- NiAgCo3 [Cm]: MACE-MPA-0 (machine-learned potential) formation enthalpy 0.22 eV atom⁻¹
- LaAlSe3 [Pm-3m]: DFT (r2SCAN) formation enthalpy -1.34 eV atom⁻¹
- Y3Ga2Al2N7 [R3m]: hybrid DFT (HSE06) formation enthalpy -0.97 eV atom⁻¹
- TaNb3Ru2Si4 [Cm]: DFT (r2SCAN) formation enthalpy -0.66 eV atom⁻¹
- La5CSe4 [I4]: DFT (PBEsol) formation enthalpy -1.62 eV atom⁻¹
- Ag2ZnBr2I2 [P1]: PET-OMat-S (machine-learned potential) formation enthalpy -0.63 eV atom⁻¹
- Sc2InAgSe4 [P2/m]: DFT-LDA formation enthalpy -1.09 eV atom⁻¹
- C2H4N4 [P2_1/c]: rVV10 formation enthalpy -0.08 eV atom⁻¹